* silver aluminium telluride (AgAlTe2) (P-4m2): r2SCAN bulk modulus 48 GPa
* V2NiCu (P4/mmm), (110) surface, 5.3 Å film: LDA calculated band gap 0.00 eV